First-principles data

At the HSE06 ΔSCF on r2SCAN geometries level, S on the O site (SO) in rock-salt magnesia (charge 0, atom: Mg with 5 O at 1.97 to 2.15 Å and 1 S at 2.28 Å, 2.3 Å from the defect) (remark: such values missed their lab check, which had only other elements; the frozen core may make Mg's shifts 10 to 20% too large) shows a ΔEB(Mg 2p) relative to the perfect crystal of -0.13 eV.
According to hybrid DFT (HSE06), an N vacancy near the SiO2/Si3N4 interface (1.8 Å into the amorphous Si3N4 from interface 1, at a site bonded to 3 Si) (remark: one site in one model; a metastable level; the defect moves or rebonds away from this site; this method missed its lab check) has a thermodynamic transition level ε(0/-1) relative to the valence band maximum of amorphous SiO2 of 4.76 eV and an Ec − E(0/-1), amorphous SiO2 of 2.72 eV.
At the r2SCAN+rVV10 level, one Cu atom on a free-standing GaSe monolayer missing one Se atom from its upper face (at its deepest site) shows an out-of-plane position relative to the sheet centre plane of 0.25 Å, a Bader charge on the Cu atom of -0.16 e, a Hirshfeld-partitioned spin magnetization on Cu of 0.11 μ_B, a total spin moment M_tot of 1 μ_B, a closest Cu–Ga distance of 2.32 Å and a closest Cu–Se distance of 2.58 Å.
At the DFT (r2SCAN) level, substitutional Se on the Au site at the (111) intrinsic stacking fault in cubic gold (Au) in #225 (remark: not checked against measurements; a lower structure may be missing) shows an E_seg at the site nearest the fault plane, negative for binding of -0.104 eV.
According to ωB97M-V/SMD//B3LYP-D4, the aqueous cleavage of the Ge-Ge bond of GeH3-GeH3 (a cluster model of germanium) by HF (3 further explicit waters, etchant at 1 mol/L, direct path with no adduct) (remark: this method missed its lab check; a structure keeps a stray imaginary mode) has a free energy of the product complex with respect to the isolated reactants at 25 °C of 24.6 kJ/mol.
At the r2SCAN+rVV10 level, a free-standing (001) film of 12 cation layers cut from polar orthorhombic (Pca21) HfO2 (polar axis c, with 1 × (OH⁻ added on the positive face and H⁺ added on the negative face) per 26 Å² cell) (remark: not checked against measurements) shows a mean nearest-neighbor cation–anion distance in cation layer 7 from the polarization's positive face of 2.131 Å, a mean nearest-neighbor cation–anion distance in cation layer 8 from the polarization's positive face of 2.131 Å, a mean nearest-neighbor cation–anion distance in cation layer 9 from the polarization's positive face of 2.131 Å, a mean nearest-neighbor cation–anion distance in cation layer 10 from the polarization's positive face of 2.131 Å, a mean nearest-neighbor cation–anion distance in cation layer 11 from the polarization's positive face of 2.131 Å and a mean nearest-neighbor cation–anion distance in cation layer 12 from the polarization's positive face of 2.095 Å.
At the transition-state theory on ωB97M-V//r2SCAN+rVV10 level, bis(ethylcyclopentadienyl)ruthenium adsorbed on non-crystalline Si3N4 with 4.3 surface NH2 and 4.3 surface NH per square nanometer (1.16 nm² cell) (remark: not checked against measurements; crowded by its periodic images; one patch of a glass that a learned potential made; the slab has a lower form) shows an activation energy of non-dissociative desorption at 250 °C (Arrhenius) of 0.93 eV, a 150 °C rate constant for desorption as the intact molecule, as log10(k/s⁻¹) of 6.5, a 250 °C rate constant for desorption as the intact molecule, as log10(k/s⁻¹) of 8.6, a 350 °C rate constant for desorption as the intact molecule, as log10(k/s⁻¹) of 10.0 and a 450 °C rate constant for desorption as the intact molecule, as log10(k/s⁻¹) of 11.1.
According to B3LYP-D4/C-PCM with no outer waters, [HfCl3(OH)(H2O)2]⁰(aq) (octahedral, singlet) has a r(O–H) for the most positive H of 0.972 Å, a zero-point vibrational energy of 166.8 kJ/mol and a ligancy of Hf of 6.
At the r2SCAN+rVV10 level, Pca2₁ Hf0.5Zr0.5O2 with 3.12% Be on cation sites, compensated by vacancies on 1.56% of O sites ((111) film at +2% biaxial strain, one quasi-random Zr16Hf15BeO63 cell) (remark: not checked against measurements) shows a lattice parameter a of 5.282 Å, a b lattice parameter of 5.087 Å and a c-axis length of 5.107 Å.
At the PBE0-D3(BJ) level, gaseous MgCp(nPr) shows a shortest Mg-C bond length (center to ligand) of 2.096 Å, a d_max(Mg-C), center to ligand of 2.329 Å, an intrinsic atomic orbital partial charge on the central magnesium of 1.53 e and a QTAIM atomic charge q(Mg) at the central atom of 1.60 e.
According to r2SCAN-D4//PBE0-D3(BJ), the gas-phase reaction Ni(CO)3(N2) → Ni(CO)2(N2) + CO (remark: this method missed its lab check) has a bond dissociation enthalpy (BDE) at 298 K of 129.5 kJ/mol.
According to scalar-relativistic ωB97M-V, the isolated neutral Cu–Xe diatomic system (lowest electronic state found, head-on collision, by centre-of-mass energy) (remark: not checked against measurements) has a turning-point distance for a collision energy of 1000 eV of 0.640 Å and a turning-point distance for a collision energy of 3000 eV of 0.4581 Å.